C8H7NSe2 [P21]; r2SCAN+D4; CBM effective mass 8.11 m0
C10H8Br2F2N2Pt [P-1], under 0.5 GPa; LDA; CBM effective mass 1.68 m0
TeAsI [P21/m], +1.2% biaxial strain in the (100) plane; HLE16; CBM effective mass 0.46 m0
C2H4O2SSe [Pc]; HSE06+D3(BJ); CBM effective mass 1.02 m0
Ga4SeS3 [Cm]; rev-vdW-DF2; CBM effective mass 0.16 m0
C8H6O4S2W [P-1], under 1 GPa; r2SCAN+D3(BJ) (remark: doubtful: the cell isn't fully relaxed); CBM effective mass 3.04 m0
La2HfN2S2 [I4/mmm]; r2SCAN (remark: doubtful); CBM effective mass 0.46 m0
C6H4ClNO [P21], under 1.5 GPa; r2SCAN+D3(BJ) (remark: doubtful); CBM effective mass 5.04 m0